DFT results

TaCOF7 (space group Cm, No. 8) was studied in rev-vdW-DF2, where its density equals 3.82 g/cm³ and its energy above competing phases equals 51 meV/atom.
CaO2 (calcium dioxide) (space group C2/c, No. 15) was studied in r2SCAN, where its calculated band gap equals 3.61 eV.
Within r2SCAN+rVV10, 2H-moly disulfide (space group P63/mmc, No. 194) is found to have an exfoliation energy of 22.8 meV/Å².
Within Boltzmann equation in the hybrid HSE06, HfV(BO3)2 (space group R-3, No. 148) (temperature: 300, grain: 50) is found to have a mean width of the phonons, as a share of their frequency, at 300 K by the Boltzmann equation in HSE06 of 1.01 % and a share of the lattice thermal conductivity that is tunnelling between modes at 300 K by the Boltzmann equation in HSE06 of 1.93 %.
(OF2)(PF5) (space group P-1, No. 2) was studied in r2SCAN+rVV10, where its magnetic moment equals 0.00 μB/atom.
Within r2SCAN+rVV10, a PbGeTe2(01-12) slab (space group R3m, No. 160) is found to have a surface energy of 0.36 J/m2.
Within r2SCAN+D4, Ti2Te (space group P4/nmm) is found to have a density of 5.71 g/cm³, an energy above competing phases of 67 meV/atom and a states at Fermi level of 0.42 per eV per atom.
Within r2SCAN, hexagonal Mn3Sn is found to have a density of 7.13 g/cm³, an energy above competing phases of 17 meV/atom, a cohesive energy of 3.28 eV/atom and a states at Fermi level of 0.73 per eV per atom.